We ran r2SCAN meta-GGA on an O atom (bonded to 3 In and 1 Ga; 3.40 Å from the defect) at an O vacancy (charge +2; the missing O was bonded to 1 In and 2 Ga; nearest metals Ga at 2.1 Å, In at 2.3 Å, Ga at 2.8 Å, In at 3.4 Å and Ga at 3.4 Å) in a-In-Ga-O (cation ratio In:Ga = 3:1) (remark: such values missed their lab check; a learned potential made the glass; includes a lasting rearrangement of the glass) and found that its ¹⁷O quadrupole coupling constant (C_Q) is -2.95 MHz and its EFG asymmetry parameter η is 0.84. We ran r2SCAN meta-GGA on an O atom (bonded to 2 In, 1 Ga and 1 Zn; to 1 In, 1 Ga and 2 Zn without the defect; 2.43 Å from the defect) at an O vacancy (charge +2; the missing O was bonded to 2 In and 1 Zn; nearest metals In at 2.0 Å, In at 2.1 Å, Zn at 2.3 Å, Ga at 3.1 Å and Zn at 3.2 Å) in low-density amorphous InGaZnO<sub>4</sub> (5.24 g/cm³) (remark: such values missed their lab check; a learned potential made the glass; includes a lasting rearrangement of the glass) and found that its ¹⁷O quadrupole coupling constant (C_Q) is -3.54 MHz and its EFG asymmetry parameter η is 0.22. We ran r2SCAN meta-GGA on an O atom (bonded to 3 Zn at 1.90 to 1.95 Å) in In-Ga-Zn oxide (amorphous, 2:1:2 metal atomic ratio) (quenched sample no. 3, free of defects) (remark: such values missed their lab check; a learned potential made the glass; the sign means little, as η is near 1) and found that its ¹⁷O quadrupole coupling constant (C_Q) is 3.65 MHz and its EFG asymmetry parameter η is 0.98. When an O atom (neighbours Ga at 1.80 Å (which has 4 O), In at 2.15 Å (5 O), In at 2.19 Å (5 O); 2.53 Å from the defect) at an O vacancy holding one H (charge +1; as H on metal; the missing O was bonded to 1 In, 2 Ga and 1 Zn; nearest metals Ga at 1.8 Å, Zn at 2.0 Å, Ga at 2.3 Å, In at 2.6 Å and In at 3.3 Å) in amorphous In-Ga-Zn oxide (In:Ga:Zn = 2:1:3) is calculated with HSE06 on r²SCAN geometries (remark: such values missed their lab check; a learned potential made the glass), the ¹⁷O quadrupole coupling constant (C_Q) is 5.85 MHz and the EFG asymmetry parameter η is 0.45. We ran r2SCAN meta-GGA on an O atom (bonded to 2 In and 2 Zn; 3.97 Å from the defect) at interstitial H (charge -1; as a hydroxyl; nearest metals Zn at 2.4 Å, In at 2.6 Å, Zn at 2.6 Å, In at 2.7 Å and Zn at 2.9 Å) in In-Ga-Zn oxide (amorphous, 5:1:3 metal atomic ratio) (remark: such values missed their lab check; a learned potential made the glass; it may ionize in a larger cell; metals trap two of the electrons, and in HSE06 such forms are almost never as stable as charge +1; includes a lasting rearrangement of the glass) and found that its ¹⁷O quadrupole coupling constant (C_Q) is 1.66 MHz and its EFG asymmetry parameter η is 0.83. When an O atom (bonded to 1 In, 1 Ga and 1 Zn; 3.88 Å from the defect) at interstitial H (charge -1; as a hydroxyl; nearest metals In at 2.5 Å, In at 2.7 Å, Zn at 2.7 Å, In at 2.8 Å and Ga at 3.0 Å) in amorphous In-Ga-Zn oxide (In:Ga:Zn = 2:1:1) is calculated with HSE06 on r²SCAN geometries (remark: such values missed their lab check; a learned potential made the glass; metals trap two of the electrons, and in HSE06 such forms are almost never as stable as charge +1; includes a lasting rearrangement of the glass), the ¹⁷O quadrupole coupling constant (C_Q) is 5.74 MHz. When an O atom (bonded to 2 In and 1 Zn at 1.90 to 2.17 Å) in a-In-Zn-O (cation ratio In:Zn = 1:2) (quenched sample no. 2, free of defects) is calculated with HSE06 on r²SCAN geometries (remark: such values missed their lab check; a learned potential made the glass), the ¹⁷O quadrupole coupling constant (C_Q) is 4.73 MHz. We ran r2SCAN meta-GGA on an O atom (bonded to 2 Ga and 1 Zn at 1.83 to 1.93 Å) in In-Ga-Zn oxide (amorphous, 1:1:2 metal atomic ratio) (quenched sample no. 5, free of defects) (remark: such values missed their lab check; a learned potential made the glass) and found that its ¹⁷O quadrupole coupling constant (C_Q) is 4.73 MHz and its EFG asymmetry parameter η is 0.39.